Simulation summary

Compound; Symmetry; Theory; Remark; Result
W₂N; I4₁/amd; PBEsol + non-self-consistent spin-orbit coupling on rescaled r2SCAN geometries; not checked against measurements; bulk ballistic G/A along [11̄1̄] (T = 300 K) 0.808 ×10¹⁵ S/m²
Cu₂Al₃; P3̄m1; PBEsol on rescaled r2SCAN geometries; not checked against measurements; bulk ballistic G/A along [21̄1̄0] (T = 300 K) 0.580 ×10¹⁵ S/m²